Simulation summary

[r2SCAN meta-GGA] CsO4Br [F-43m], on the lattice of CsO4Cl (remark: doubtful: two programs disagree under PBEsol; without LO-TO splitting): highest zone-center phonon = 875 cm⁻¹
[MVS] ScYC [P2/m], +1.6% [010] uniaxial strain: density of states within about 0.2 eV of the Fermi level = 0.601 states/eV per atom
[r2SCAN meta-GGA] half-Heusler YPdSb [F-43m]: lowest optical phonon at the zone centre (negative if imaginary) = 142.1 cm⁻¹
[HSE06 hybrid DFT] TiZrBa2N4 [P4mm], +1.2% biaxial strain parallel to (001): volume = 17.1 Å³ per atom
[HSE06 hybrid DFT] AlWO4 [C2/m], -1% biaxial strain parallel to (010): calculated smallest direct gap = 2.395 eV, energy relative to the unstrained cell = 3.331 meV/atom, mean in-plane stress, positive in tension = -5.457 GPa
[HSE06 hybrid DFT] AlGaInSb3 [C2221]: calculated band gap = 1.01 eV
[DFT (PBEsol)] MgAl2Se4 [Cccm]: volume = 22.8 Å³ per atom
[DFT (PBEsol)] AgZn2InO4 [I-42m]: elastic constant C44 = 0.69 GPa, Poisson's ratio (Hill average) = 0.472
[PBEsol+D3(BJ)] Al2Cs2P2S [C2/m], -1% biaxial strain parallel to (001): volume = 25.5 Å³ per atom
[PET-MAD-S 1.6 (machine-learned potential)] Ra2AuInO4 [P4/mmm]: lowest optical phonon at the zone centre (negative if imaginary) = 50.13 cm⁻¹
[rVV10] SnSTe [C2/m] (remark: without LO-TO splitting): highest zone-center phonon = 254 cm⁻¹
[PET-MAD-S 1.6 (machine-learned potential)] Hg3CdSe3Te [R3m]: elastic constant C44 = 10.93 GPa, Poisson's ratio (Hill average) = 0.380, longitudinal speed of sound in a polycrystal = 2.865 km/s, transverse speed of sound in a polycrystal = 1.261 km/s, elastic Debye temperature = 134.9 K
[HSE03+SOC] Ti3ZrHf2N6 [C2/m], +0.8% [100] uniaxial strain: volume = 10.6 Å³ per atom
[DFT (PBEsol)] ZnAg3V2 [P4/mmm] (remark: not the ground state; doubtful): lowest optical phonon at the zone centre (negative if imaginary) = 65.65 cm⁻¹
[MACE-MPA-0 (machine-learned potential)] BaSiP2O8 [C2/m]: volume = 13.0 Å³ per atom
[Stillinger-Weber (force field)] Hg4Cd2STe5 [P3m1], +1% [1-100] uniaxial strain (remark: without LO-TO splitting): highest zone-center phonon = 308 cm⁻¹